- Ga diffusion along the Rh(111)/O-terminated α-quartz SiO2(0001) coincidence interface, periodic interface cell with 13:4 surface cells, 13.9° between the lattices, SiO2 strain -1.5% × -1.5%: GGA-PBEsol (remark: the same calculation in r2SCAN missed its lab check; an idealized interface) energy of substitutional Ga relative to the lowest-energy Ga configuration there 0.15 eV, ΔE(Ga_Rh–V_Rh) vs. the lowest-energy Ga configuration there 0.00 eV, relative stability of the Ga interstitial/interstitialcy (energy above the lowest-energy Ga state there) 0.40 eV